{"compound": "SrScSn", "space_group": "P4/nmm", "method": "r2SCAN+SOC", "D(E) averaged from about 0.2 eV below to about 0.2 eV above EF [states/eV per atom]": 1.337}
{"compound": "ZrTi₄NbN₆", "space_group": "P3m1", "system": "neutral vacant N site (Va_N) (site 4 of 6), 48-atom simulation cell", "method": "DFT-r2SCAN", "remark": "doubtful: the cells may differ in a second way, such as a distortion that only some of them made, so their differences needn't come from the stated change", "D(E) averaged from about 0.4 eV below to about 0.4 eV above EF [states/eV per atom]": 0.396}